arsenic substituting for nitrogen at the 180-degree domain wall on (10-10) in wurtzite GaN, the zigzag inversion boundary IDB*, charge 0, one defect per 99 Å² of wall, wall moving held flat; r2SCAN+rVV10 (remark: not checked against measurements); easier-direction activation barrier for a domain-wall step across the defect: 3.517 eV; activation energy for the domain wall to step through the defect (harder direction): 3.568 eV; largest overall uphill energy for the domain wall to get past the defect, easier of the two directions: 3.687 eV; overall activation energy for the domain wall to cross the defect, harder direction: 3.713 eV; domain-wall motion barrier without the defect, for the same wall area: 3.439 eV
surface reaction N(CH3)3_ads → CH3N(CH2)CH3_ads + H_ads on single-crystal W(110); optB88-vdW//rev-vdW-DF2 (remark: the same calculation in rev-vdW-DF2 missed its lab check); E_TS − E_IS, with the adsorbed reactant as initial state: 0.66 eV; apparent activation barrier, referenced to the gas-phase reactant: -0.62 eV
reaction CFClBr⁺(g) → CFBr(g) + Cl⁺(g); ωB97M-V//ωB97X-D3(BJ) (remark: not checked against measurements); dissociation energy (T = 0 K): 7.53 eV
amorphous InGaZnO4 of low density (5.24 g/cm³), 10 O atoms (those within 4 Å of the defect) at an O vacancy holding one H (charge +1; as H on metal; the missing O was bonded to 2 In and 1 Ga; nearest metals Ga at 1.8 Å, In at 2.3 Å, In at 2.4 Å, Ga at 3.3 Å and In at 3.4 Å); r²SCAN (remark: not checked against measurements; a learned potential made the glass; without the cell's charged background, about 0.2 eV higher per unit of positive charge); average initial-state O 1s BE shift vs. the same atoms in the defect-free cell: 0.16 eV
gas-phase reaction Rh(MeCp)(chd) → Rh(cyclo[CH2CHCHCHCHCH]) + MeCpH, MeCpH: 1-methylcyclopentadiene, chd: 1,3-cyclohexadiene; rev-vdW-DF2//PBE0-D3(BJ) (remark: not checked against measurements; a ground state's spin is unsure); enthalpy change for the reaction at 298 K: 339.8 kJ mol⁻¹
homogeneous gas reaction OsO4 + SiH4 → OsO2(SiH3O)(OH) (addition route); transition-state theory with Eckart tunneling on PW6B95-D3(BJ)//ωB97X-D3(BJ) (remark: not checked against measurements; may be far slower at low pressure); log10 k at 100 °C (high-pressure limit, k in cm³ molecule⁻¹ s⁻¹): -21.5; log10 k at 200 °C (high-pressure limit, k in cm³ molecule⁻¹ s⁻¹): -19.5; log10 k at 300 °C (high-pressure limit, k in cm³ molecule⁻¹ s⁻¹): -18.2; log10 k at 400 °C (high-pressure limit, k in cm³ molecule⁻¹ s⁻¹): -17.3
a Si dangling bond (backed by two N and one O) near the interface of Si2N2O on Si(001), 3.5 Å into the amorphous Si2N2O from interface 1, total charge 0, reaction: Si-H + HF → Si-F + H2; RPBE (remark: one path at one site in one model; not checked against measurements); E_a (forward): 1.34 eV
otherwise H-covered 4H-SiC(000-1) with bilayer steps, gain peak (mostly the Si-H stretch of SiH3 bonded to Si) in the infrared difference spectrum (after less before, reacting groups only, field normal to the surface, 20 cm-1 line width) of the step SiH4(g) → SiH3* + H* (at an atom of a step's edge and the lower terrace's nearest (bare Si and bare C); with very narrow terraces), 2.6 nm² cell; r2SCAN+rVV10 (remark: the product may have lower forms); ω_harm: 2157 cm-1
RP-phase Sr3Ti2O7 with 4 Ba_Sr per 2 f.u., lowest arrangement found, stress-free, space group Fmm2, the ideal Ruddlesden-Popper cell's axes a ≤ b; PBEsol on r2SCAN+rVV10 geometries (remark: not checked against measurements); mean Born dynamical charge of barium in the a direction: 2.71 e; average Born dynamical charge of Ba along b: 2.71 e; mean Z*_cc(Ba): 3.03 e; mean Born dynamical charge of strontium in the a direction: 2.59 e; average Born dynamical charge of Sr along b: 2.59 e; mean Z*_cc(Sr): 2.24 e
the gas-phase dissociation WO2Br⁻ → WOBr⁻ + O; ωB97M-V//ωB97X-D3(BJ) (remark: not checked against measurements; a ground state's spin is unsure); dissociation energy (T = 0 K): 7.61 eV
amorphous multicomponent oxide with In, Ga and Zn cations in a mole ratio of 5:1:3, O atom (bonded to 2 In, 1 Ga and 1 Zn; 2.27 Å from the defect) at interstitial H (charge +1; as a hydroxyl; nearest metals In at 2.3 Å, In at 2.5 Å, In at 2.6 Å, Ga at 2.6 Å and In at 3.2 Å); LAK on r2SCAN geometries (remark: such values missed their lab check; a learned potential made the glass); nuclear quadrupole coupling constant C_Q of ¹⁷O: -3.55 MHz
Si(C4H3O5)(OH)3²⁻ ion in water solution, tetrahedral, singlet, ligand bound by 1 alcohol O; ligand, in any protonation state: L-malate; B3LYP-D4/C-PCM with no outer waters; highest ν_harm: 3823 cm-1
Pca21-phase ZrO2 doped with 6.25% Al and 6.25% Gd (cation-site basis) and containing 3.12% compensating O vacancies (O-site basis), stress-free, one quasi-random Zr28Al2Gd2O62 cell, single domain, axis 1 the long one and 3 along the polarization as counted from fluorite; HSE (remark: not checked against measurements; a more distorted form of the stress-free polar phase is lower); piezoelectric constant e33: -1.87 C m⁻²; piezoelectric constant e31: -2.10 C m⁻²; piezoelectric constant e32: -1.71 C m⁻²; piezoelectric constant e15: -0.29 C m⁻²; piezoelectric constant e24: 0.76 C m⁻²
IrCl(CO)3 on Ir(111); detailed balance with unit sticking on r2SCAN+rVV10//rev-vdW-DF2 (remark: the same calculation in rev-vdW-DF2 missed its lab check on binding energies); log10 of the thermal desorption rate constant k_des in s⁻¹ at 200 °C: -23.2; log10 of the thermal desorption rate constant k_des in s⁻¹ at 300 °C: -16.0; log10 of the thermal desorption rate constant k_des in s⁻¹ at 400 °C: -11.0
Ta(NMe2)5 adsorbed on amorphous SiO2 with 4.1 Si-CH3 per nm², coverage 0.69 per nm², intact; HSE06-D3//r2SCAN+rVV10 (remark: not checked against measurements; one small patch, and a learned potential made the glass); E_slab+ads − E_slab − E_ads,free: -0.85 eV
the gas-phase reaction SnMe2(OH)2 → SnMe(OH)2 + Me; CCSD(T)//PBE0-D3(BJ); ΔH_diss(298 K) of the bond: 288.9 kJ mol⁻¹
bare Mo(110), surface Mo atom (bonded to 10 Mo, and to F of the adsorbate; level with the adsorbate-free surface's top heavy atom; one of 6 alike) beside reacted XeF2 (split into Xe (on Mo) and 2 × F (on Mo)), coverage 0.89 per nm²; r2SCAN+rVV10 (remark: other products may be lower); smallest bonded Mo–Mo distance: 2.56 Å; Mo-Mo bond length (max): 3.15 Å; length of the Mo-F bond to the adsorbed species: 2.33 Å
Ni substituting for one Si atom at a depth of 4.4 Å in Si-terminated tetragonal MoSi2(112); BEEF-vdW on rescaled rev-vdW-DF2 geometries (remark: the same calculation in rev-vdW-DF2 missed its lab check on pure metals); substitutional formation energy referenced to ferromagnetic solid Ni and to solid Si: 1.75 eV
formation of Si(CH3)(OC(CH3)(CHC(CH3)(O)))* and CH3* from Si(CH3)2(OC(CH3)(CHC(CH3)(O)))* on the Co(0001) slab; r2SCAN+rVV10//rev-vdW-DF2 (remark: the same calculation in rev-vdW-DF2 missed its lab check; its magnetic state may differ from rev-vdW-DF2's); E_TS − E_IS, with the adsorbed reactant as initial state: 0.79 eV
gaseous Si(CH2SiMe3)F3, name: trifluoro(trimethylsilylmethyl)silane; PBE0-D3(BJ)//ωB97X-D3(BJ) (remark: not checked against measurements; the ion is at best metastable); vertical electron detachment energy of the anion: 1.89 eV
adsorbed Ru(CO)2 on Ru(0001) with preadsorbed CO at 7.9 per nm², 1.02 nm² cell; rev-vdW-DF2 (remark: an adsorbed state may be short-lived); adsorbate net charge from Bader charge analysis: 0.11 e; adsorption-induced work function shift Δφ: 0.02 eV; top harmonic vibrational frequency of the adsorbed species: 2008 cm-1
Ta5 cluster adsorbed on clean MgO(100), lowest heaped or upright form; r2SCAN+rVV10; closest Ta···Ta contact within the cluster: 2.51 Å; shortest distance to a surface O atom: 2.18 Å; cluster charge by Bader (QTAIM) partitioning: -0.11 e; m_s of the cluster (Hirshfeld, net): 0.8 Bohr magnetons; adhesion energy of the cluster to the support, without cluster relaxation energy (positive = attractive): 5.28 eV
formation of [Zn(NH2OH)2(H2O)4]²⁺ from [Zn(NH2OH)(H2O)5]²⁺ and NH2OH in aqueous solution with release of H2O, ligand, in any protonation state: hydroxylamine; LC-ωPBE-D3(BJ)/SMD//B3LYP-D4 with no outer waters (remark: the same calculation in ωB97M-V/SMD missed its lab check; the method's mean absolute error on like measurements is 8.8 log units; a structure keeps a stray imaginary mode); log10 of the stability constant at 25 °C: 2.7
Si0.5Ge0.5(100)-2×1 with one H saturating the dangling bond of each dimer atom, etch step (*GeH)(*Si)2Si(OH) + H2O(g) → (*Si)2Si(OH)2 + *GeH2 (H2O breaking the Si-Ge dimer bond), at the Si that starts bonded to O at 1.66, Si at 2.35, Si at 2.36 and Ge at 2.47 Å, whose 2.47 Å bond breaks, 1.22 nm² cell; r2SCAN+rVV10 (remark: one random arrangement of the alloy); Si-O distance at the transition state (a bond that the reaction forms): 1.89 Å; Ge-H distance at the transition state (a bond that the reaction forms): 2.34 Å; scissile O–H bond length in the transition structure: 0.99 Å; scissile Si–Ge bond length in the transition structure: 3.10 Å
amorphous multicomponent oxide with In, Ga and Zn cations in a mole ratio of 4:1:1, O atom (neighbours In at 2.10 Å (which has 5 O), In at 2.15 Å (5 O), In at 2.18 Å (4 O); 2.34 Å from the defect) at an O vacancy holding one H (charge -1; as H on metal; the missing O was bonded to 2 In, 1 Ga and 1 Zn; nearest metals Zn at 1.8 Å, In at 1.8 Å, Zn at 2.5 Å, In at 2.7 Å and In at 3.5 Å); r²SCAN (remark: such values missed their lab check; a learned potential made the glass; it may ionize in a larger cell; metals trap two of the electrons, and in HSE06 such forms are almost never as stable as charge +1); nuclear quadrupole coupling constant C_Q of ¹⁷O: 5.78 MHz; EFG tensor asymmetry: 0.18
La-doped ferroelectric orthorhombic ZrO2 (Pca2_1) with 12.5% of the cations substituted, the dopants clustered on neighboring sites and charge-compensating vacancies on 3.12% of the O sites, stress-free, Zr28La4O62 cell, single domain, axis 1 the long one and 3 along the polarization as counted from fluorite; r²SCAN (remark: not checked against measurements; the polar phase is strongly distorted); elastic stiffness constant C44: 62 GPa; elastic stiffness constant C55: 19 GPa; elastic stiffness constant C66: 83 GPa
monoclinic HfO2 (space group P21/c), Sn on Hf's site next to interstitial H, charge +1, C1 symmetry; r²SCAN; bond length r(H–O) in the defect centre: 0.978 Å; H...O separation between the hydrogen of the defect and the closest acceptor it points towards: 1.983 Å; net integrated spin magnetization: 0 Bohr magnetons
pristine Cu(111), F atom (bonded to Al, and to Cu of the surface; one of 2 alike) of intact adsorbed AlF3, coverage 1.14 per nm²; PBEsol ΔSCF on r2SCAN+rVV10 geometries (remark: its lab check passed, but had no case like this); E_B(F 1s) (E_F = 0, calibrated to one experimental line): 684.20 eV
Mo6S8Sn (space group R-3, rhombohedral), r2SCAN structure; PBEsol + Boltzmann transport with a constant mean free path (remark: not checked against measurements); orbital MR (B ⊥ I, Bλ = 100 T nm, three-axis average): 2.0 %; orbital MR (B ⊥ I, Bλ = 1000 T nm, three-axis average): 51 %; longitudinal orbital magnetoresistance Δρ/ρ at Bℓ = 100 T nm, averaged over three axes: 1.3 %; longitudinal orbital magnetoresistance Δρ/ρ at Bℓ = 1000 T nm, averaged over three axes: 26 %
H interstitial inside the layer of free-standing monolayer 2H-MoS2; r2SCAN+rVV10 (remark: the same atoms are lower as another defect; not checked against measurements); binding energy of the free neutral atom to the sheet (positive if bound): 0.58 eV
Pca2₁ ZrO2 with 12.5% La on cation sites, compensated by vacancies on 3.12% of O sites, stress-free, one quasi-random Zr28La4O62 cell, single domain, axis 1 the long one and 3 along the polarization as counted from fluorite; LDA (remark: not checked against measurements; the polar phase is strongly distorted; functionals disagree widely); piezoelectric constant e33: -0.19 C m⁻²
oxygen vacancy with incorporated hydrogen near the interface between amorphous SiO2 and the amorphous InGaZnO4 beneath it, 3.3 Å into the amorphous InGaZnO4 from interface 1; r²SCAN (remark: one site in one model; includes a wider rearrangement of the stack; a lower structure may be missing; the passivant doesn't stay bonded at the defect; its depth differs with its charge; not checked against measurements); ΔE_pass relative to H2 molecules, E_F at mid-gap of a-InGaZnO4 (negative = exothermic): -1.12 eV